Task: estimate the r2SCAN meta-GGA result for RhIrZnSn (F-43m).
Answer: ⟨q_Bader⟩(Rh) -0.53 e, ⟨q_Bader⟩(Ir) -1.02 e, ⟨q_Bader⟩(Zn) 0.60 e and ⟨q_Bader⟩(Sn) 0.95 e

Task: estimate the r2SCAN meta-GGA result for Mg2HfIn4 (Cmmm).
Answer: ⟨q_Bader⟩(Mg) 1.46 e, ⟨q_Bader⟩(Hf) 0.91 e and ⟨q_Bader⟩(In) -0.96 e

Task: estimate the r2SCAN meta-GGA result for Ra2AmB6O12 (R-3).
Answer: ⟨q_Bader⟩(Ra) 1.72 e, ⟨q_Bader⟩(Am) 1.68 e, ⟨q_Bader⟩(B) 2.41 e and ⟨q_Bader⟩(O) -1.63 e

Task: estimate the r2SCAN+U result for Fr2TiF6 (P-3m1).
Answer: ⟨q_Bader⟩(Fr) 0.96 e, ⟨q_Bader⟩(Ti) 2.57 e and ⟨q_Bader⟩(F) -0.75 e

Task: estimate the r2SCAN meta-GGA result for Sr2IrPdAl4 (Amm2).
Answer: ⟨q_Bader⟩(Sr) 1.35 e, ⟨q_Bader⟩(Ir) -4.26 e, ⟨q_Bader⟩(Pd) -3.04 e and ⟨q_Bader⟩(Al) 1.15 e

Q: What does r2SCAN+U give for MnZrF6 (R-3)?
A: The ⟨q_Bader⟩(Mn) is 1.70 e, the ⟨q_Bader⟩(Zr) is 2.90 e and the ⟨q_Bader⟩(F) is -0.77 e.

Q: What does r2SCAN+rVV10 give for KAgBiCl5 (C2/c)?
A: The ⟨q_Bader⟩(K) is 0.88 e, the ⟨q_Bader⟩(Ag) is 0.60 e, the ⟨q_Bader⟩(Bi) is 1.76 e and the ⟨q_Bader⟩(Cl) is -0.65 e.

Task: estimate the r2SCAN+rVV10 result for Au2PuBr6 (C2/c).
Answer: ⟨q_Bader⟩(Au) 0.25 e, ⟨q_Bader⟩(Pu) 2.04 e and ⟨q_Bader⟩(Br) -0.42 e